DFT results

Task: estimate the ωB97M-V/SMD//B3LYP-D4 result for water-induced W–O bond scission in aqueous WO2(OH)-OWO2OH (a molecular model of WO3) (microsolvated by 2 additional waters, hydrolysis in pure water) (remark: this method missed its lab check; the change with temperature is unreliable; rough, as its top isn't a saddle; the metal has fewer neighbors than in many solids, so may react far more easily than its film; the metal may hold too few waters; ωB97M-V's barriers on metals are below measured ones; forms with a further bridge, which can be much lower, were left out).
Answer: ΔG‡ at 80 °C (maximum rise in G from the reactants or any prior minimum) 24.6 kJ mol⁻¹, lg(k/s⁻¹) per bond from Eyring theory in pure H2O at 80 °C 9.2, ΔG‡ at 160 °C (maximum rise in G from the reactants or any prior minimum) 25.5 kJ mol⁻¹ and lg(k/s⁻¹) per bond from Eyring theory in pure H2O at 160 °C 9.9

Task: estimate the ωB97M-V/SMD//B3LYP-D4 result for the NH3-assisted hydrolysis of the Si–Si bond in the silicon cluster model SiH2F-SiH3 in aqueous solution (associative pathway, 3 additional explicit waters, etchant concentration 1 mol/L) (remark: this method missed its lab check; the change with temperature is unreliable).
Answer: ΔG‡ at 80 °C (maximum rise in G from the reactants or any prior minimum) 51.4 kJ mol⁻¹ and base-10 logarithm of the per-bond Eyring rate in s⁻¹ at 80 °C and an etchant concentration of 1 mol L⁻¹ 5.3

Task: estimate the ωB97M-V/SMD//B3LYP-D4 result for H3O⁺-mediated Sc–O bond hydrolysis in Sc(OH)2(H2O)–OSc(OH)2(H2O) (Sc2O3 cluster model) in aqueous solution (3 extra explicit H2O, [etchant] = 1 M, hydrolysis pathway) (remark: this method missed its lab check; the change with temperature is unreliable; the metal has fewer neighbors than in many solids, so may react far more easily than its film; the metal may hold too few waters; ωB97M-V's barriers on metals are below measured ones; forms with a further bridge, which can be much lower, were left out).
Answer: ΔG‡ at 80 °C (maximum rise in G from the reactants or any prior minimum) 51.6 kJ mol⁻¹, base-10 logarithm of the per-bond Eyring rate in s⁻¹ at 80 °C and an etchant concentration of 1 mol L⁻¹ 5.2, ΔG‡ at 160 °C (maximum rise in G from the reactants or any prior minimum) 54.3 kJ mol⁻¹ and base-10 logarithm of the per-bond Eyring rate in s⁻¹ at 160 °C and an etchant concentration of 1 mol L⁻¹ 6.4

Task: estimate the ωB97M-V/SMD//B3LYP-D4 result for the aqueous peroxyacetic-acid/HF oxidation of the Si-Ge bond in Si(GeH3)3-GeH3 (a SiGe cluster model) (+3 explicit H2O, [preassociated etchant] = 1 M, one-step oxidation) (remark: this method missed its lab check; the change with temperature is unreliable; ωB97M-V's barriers for Ge and SiGe are far above those from measured etch rates).
Answer: ΔG‡ at 80 °C (maximum rise in G from the reactants or any prior minimum) 135.8 kJ mol⁻¹ and decadic logarithm of the Eyring–Polanyi rate per bond in s⁻¹ at 80 °C with the pre-formed etchant complex at 1 mol dm⁻³ -7.2

Q: What does ωB97M-V/SMD//B3LYP-D4 give for NH3-promoted Si–N hydrolysis of the silicon nitride model cluster Si(OH)2F-NHSiH3 in water (associative pathway, 3 additional explicit waters, etchant concentration 1 mol/L) (remark: this method missed its lab check; the change with temperature is unreliable; ωB97M-V's Si-N barriers are far below those from measured etch rates)?
A: The ΔG‡ at 80 °C (maximum rise in G from the reactants or any prior minimum) is 47.1 kJ mol⁻¹ and the base-10 logarithm of the per-bond Eyring rate in s⁻¹ at 80 °C and an etchant concentration of 1 mol L⁻¹ is 5.9.

Task: estimate the ωB97M-V/SMD//B3LYP-D4 result for the H3PO4-aided aqueous reaction of water with the SiGe model cluster GeH(OH)2-SiH3 that breaks the Ge–Si bond (microsolvated by 3 additional H2O, c(etchant) = 1 mol/L, direct path without an adduct) (remark: this method missed its lab check; the change with temperature is unreliable; ωB97M-V's barriers for Ge and SiGe are far above those from measured etch rates).
Answer: ΔG‡ at 80 °C (maximum rise in G from the reactants or any prior minimum) 177.7 kJ mol⁻¹, base-10 logarithm of the per-bond Eyring rate in s⁻¹ at 80 °C and an etchant concentration of 1 mol L⁻¹ -13.4, ΔG‡ at 160 °C (maximum rise in G from the reactants or any prior minimum) 195.2 kJ mol⁻¹ and base-10 logarithm of the per-bond Eyring rate in s⁻¹ at 160 °C and an etchant concentration of 1 mol L⁻¹ -10.6

Task: estimate the ωB97M-V/SMD//B3LYP-D4 result for the aqueous-phase F⁻ + Si(OH)3-Si(OH)3 step cleaving the Si-Si bond (cluster representation of silicon) (associative pathway, 3 additional explicit waters, etchant concentration 1 mol/L) (remark: this method missed its lab check; the change with temperature is unreliable).
Answer: ΔG‡ at 80 °C (maximum rise in G from the reactants or any prior minimum) 75.1 kJ mol⁻¹ and base-10 logarithm of the per-bond Eyring rate in s⁻¹ at 80 °C and an etchant concentration of 1 mol L⁻¹ 1.8

Task: estimate the ωB97M-V/SMD//B3LYP-D4 result for the aqueous cleavage of the Si-N bond of Si(NH2)3-NH2 (a cluster model of silicon nitride) by HF (1 further explicit water, etchant at 1 mol/L, associative path) (remark: this method missed its lab check; the change with temperature is unreliable; ωB97M-V's Si-N barriers are far below those from measured etch rates).
Answer: ΔG‡ at 80 °C (maximum rise in G from the reactants or any prior minimum) 20.7 kJ mol⁻¹ and base-10 logarithm of the per-bond Eyring rate in s⁻¹ at 80 °C and an etchant concentration of 1 mol L⁻¹ 9.8

Task: estimate the ωB97M-V/SMD//B3LYP-D4 result for the aqueous oxidation of the Ge-Ge bond of GeH(GeH3)(OH)-GeH3 (a cluster model of germanium) by H2O2 with F⁻ (3 further explicit waters, etchant at 1 mol/L, its parts already together, one-step oxidation) (remark: this method missed its lab check; the change with temperature is unreliable; ωB97M-V's barriers for Ge and SiGe are far above those from measured etch rates).
Answer: ΔG‡ at 80 °C (maximum rise in G from the reactants or any prior minimum) 159.5 kJ mol⁻¹ and decadic logarithm of the Eyring–Polanyi rate per bond in s⁻¹ at 80 °C with the pre-formed etchant complex at 1 mol dm⁻³ -10.7

Q: What does ωB97M-V/SMD//B3LYP-D4 give for Ta–O bond cleavage in TaO(OH)2-OTaO(OH)2 (a cluster model of Ta2O5) by F⁻ in aqueous solution (1 M etchant, 4 more waters treated explicitly, bond from the metal to the incoming group forms first) (remark: this method missed its lab check; the change with temperature is unreliable; the metal has fewer neighbors than in many solids, so may react far more easily than its film; the metal may hold too few waters; ωB97M-V's barriers on metals are below measured ones; forms with a further bridge, which can be much lower, were left out)?
A: The ΔG‡ at 80 °C (maximum rise in G from the reactants or any prior minimum) is 59.2 kJ mol⁻¹ and the base-10 logarithm of the per-bond Eyring rate in s⁻¹ at 80 °C and an etchant concentration of 1 mol L⁻¹ is 4.1.

Task: estimate the ωB97M-V/SMD//B3LYP-D4 result for the wet-etch step in which H3PO4 in water breaks the Al-N bond of the AlN cluster model Al(OH)2(H2O)-NH2 (1 M etchant, 3 more waters treated explicitly, bond from the metal to the incoming group forms first) (remark: this method missed its lab check; the change with temperature is unreliable; the metal has fewer neighbors than in many solids, so may react far more easily than its film; the metal may hold too few waters; ωB97M-V's barriers on metals are below measured ones).
Answer: ΔG‡ at 80 °C (maximum rise in G from the reactants or any prior minimum) 42.6 kJ mol⁻¹, base-10 logarithm of the per-bond Eyring rate in s⁻¹ at 80 °C and an etchant concentration of 1 mol L⁻¹ 6.6, ΔG‡ at 160 °C (maximum rise in G from the reactants or any prior minimum) 46.9 kJ mol⁻¹ and base-10 logarithm of the per-bond Eyring rate in s⁻¹ at 160 °C and an etchant concentration of 1 mol L⁻¹ 7.3

Q: What does ωB97M-V/SMD//B3LYP-D4 give for the aqueous cleavage of the Si-As bond of SiH2(OH)-AsH2 (a cluster model of arsenic-doped silicon) by water (helped by NH3) (associative pathway, 3 additional explicit waters, etchant concentration 1 mol/L) (remark: this method missed its lab check; the change with temperature is unreliable)?
A: The ΔG‡ at 80 °C (maximum rise in G from the reactants or any prior minimum) is 63.2 kJ mol⁻¹ and the base-10 logarithm of the per-bond Eyring rate in s⁻¹ at 80 °C and an etchant concentration of 1 mol L⁻¹ is 3.5.